Simulation summary

[PBEsol on HSE06 geometries] amorphous Al₂O₃ on an amorphous SiO₂ substrate, O vacancy (charge +1; spin moment 1 μB; 5.9 Å into the amorphous SiO2 from the interface; nearest its centre are Si at 1.9 Å, O at 2.3 Å and Si at 2.5 Å) in a stack (remark: atoms' shifts narrowly missed their lab check; one small model of the interface): initial-state Si 2p binding energy shift due to the defect, for a single atom 1.9 Å from the defect centre = 0.23 eV, initial-state O 1s binding energy shift due to the defect, for a single atom 2.3 Å from the defect centre = 0.97 eV, initial-state Si 2p binding energy shift due to the defect, for a single atom 2.5 Å from the defect centre = 2.26 eV, initial-state O 1s binding energy shift due to the defect, for a single atom 2.6 Å from the defect centre = 0.78 eV, initial-state O 1s binding energy shift due to the defect, for a single atom 2.8 Å from the defect centre = 2.44 eV, initial-state O 1s binding energy shift due to the defect, for a single atom 2.9 Å from the defect centre = 2.27 eV
[optB86b-vdW on r2SCAN geometries] MoSi₂ in I4/mmm, Li diffusing by the vacancy mechanism, on Si's site, paired with a vacancy of Si (remark: the same calculation in r2SCAN missed its lab check; may not be converged with the cell's size): E_a for diffusion at constant c_v = 0.93 eV
[B2GP-PLYP-D3(BJ)//ωB97X-D3(BJ)] PtO⁺ + Br + 2e⁻ channel in electron ionization of gaseous PtOBr (remark: not checked against measurements; a ground state's spin is unsure): thermochemical onset at 0 K = 12.73 eV
[RPBE ΔSCF on r2SCAN+rVV10 geometries] bare Ru(0001), Si atom (bonded to O and 3 C) of intact adsorbed SiMe3(OMe), coverage 0.99 per nm² (remark: not checked against measurements; the hole is probably overscreened in this small cell): core-level Si 2p3/2 binding-energy shift (relative to Si bonded to O and 3 C in gaseous SiMe3(OMe), after adding the adsorbate-free surface's work function) = -0.08 eV
[DFT (r2SCAN)] amorphous 1:4:1 indium-gallium-zinc oxide, O atom (bonded to 3 Ga; 2.90 Å from the defect) at an O vacancy holding one H (charge +1; as H on metal; the missing O was bonded to 3 Ga; nearest metals Ga at 1.8 Å, Ga at 2.0 Å, Ga at 2.1 Å, Ga at 2.8 Å and Ga at 3.4 Å) (remark: not checked against measurements; a learned potential made the glass; without the cell's charged background, about 0.2 eV higher per unit of positive charge; with the core hole its sign may differ): initial-state O 1s core-level shift (CLS) from the mean O binding energy in the defect-free film = 0.27 eV, initial-state O 1s core-level binding energy shift relative to the same atom in the defect-free structure = 0.22 eV
[hybrid DFT (HSE06)] m-HfO₂, (V_O + F_O) complex, charge -2, spin 1/2, on the O site with 4 Hf at a mean 2.20 Å and the O site with 3 Hf at a mean 2.08 Å, about C1 symmetry, nucleus: Hf with 6 O at 2.06 to 2.27 Å, 3.3 Å from the atom with the most spin (remark: hardly checked against measurements for such a metal; the orbital term is left out, and may be large; the isotropic part lacks core polarization): isotropic component of the ¹⁷⁷Hf hyperfine tensor = -19.5 MHz, ¹⁷⁷Hf dipolar HFC A_dip (A∥ = A_iso + 2A_dip) = -2.98 MHz
[scalar-relativistic Hartree-Fock] an isolated pair of neutral N and Mg atoms, lowest electronic state found, relative to the separate atoms (remark: not checked against measurements): interatomic potential at 0.3 Å = 922.1 eV, interatomic potential at 0.35 Å = 644.7 eV, interatomic potential at 0.4 Å = 458.4 eV, interatomic potential at 0.45 Å = 331.5 eV, interatomic potential at 0.5 Å = 243.5 eV, interatomic potential at 0.6 Å = 138.3 eV
[optB88-vdW//rev-vdW-DF2] SiCl₃F* → SiCl₃* + F* on the Si-terminated C54-TiSi₂(111) surface (remark: the same calculation in rev-vdW-DF2 missed its lab check; DFT didn't follow the whole path): forward activation barrier from the adsorbed reactant = 0.78 eV, transition-state energy relative to the gas-phase reactant = 0.31 eV
[rev-vdW-DF2//r2SCAN+rVV10] clean In₂O₃(111) surface of the bixbyite phase, reaction InCl3(N2H4)* + 3 H* (on O) → In vacancy holding 3 H + InCl3(N2H4)(g) at a top In atom (originally bonded to 5 O), 1.78 nm² cell (remark: not checked against measurements; a state may be metastable; the last uptake includes an O atom's return to its site): energy cost of releasing the etch product from the surface into the gas phase = 2.56 eV
[r2SCAN+rVV10] single-layer SnTe with the SnS-type structure, at -2% biaxial strain, relaxed from a polar start (remark: not checked against measurements): 2D stress in the armchair direction (tensile positive) = -1.04 N/m, σ_zigzag (2D, tension positive) = -1.43 N/m
[PBEsol on rescaled r2SCAN geometries] MoP in P-6m2, free-standing 3.02 nm thick (0001) film, 19 atomic layers, both faces Mo-terminated, 300 K, current along [1-100] (remark: not checked against measurements): ballistic-limit G/W = 24.3 G₀/nm, ballistic Landauer conductance per cross-sectional area G/A = 0.628 ×10¹⁵ S/m², ballistic conductance per unit area relative to bulk = 1.01, fraction of bulk conductivity at the same constant scattering time = 0.698
[r2SCAN on HSE06 geometries] baddeleyite (ZrO₂), As_O defect, charge 0, spin 1/2, on the O site with 3 Zr at a mean 2.09 Å, about C1 symmetry, nucleus: O with 4 Zr at 2.18 to 2.27 Å, 2.81 Å from the atom with the most spin (remark: this charge is never the stable one): ¹⁷O C_Q = -0.58 MHz, net spin within the atom's Voronoi cell = 0.077 electrons